Calculated properties

Within r²SCAN+rVV10, a Pca2_1 ZrO₂ (111) slab in vacuum (5 cation layers) (slab at -3% equibiaxial strain, polar axis along [001], coverage of 1 OH⁻ (positive face) and 1 H⁺ (negative face) per 43 Å²) (remark: not checked against measurements; rough, as the bare film leaves this phase) is found to have a ΔE_rxn per pair of charges added to the faces (clean-slab reference, H₂O consumed, exothermic if negative) of -1.225 eV.
a Pca2_1 HfO₂ (101) slab in vacuum (8 cation layers) (polar axis along c, 4 H₂O adsorbed on each surface per 36 Å² cell) was studied in LDA on r²SCAN+rVV10 geometries (remark: the same calculation in r2SCAN+rVV10 missed its lab check; includes the effect of the field from its faces' net charge; it may have no barrier to the lower form; only metastable), where its total-energy change on adsorption per H₂O added to the pristine slab (negative if stabilizing) equals -1.706 eV.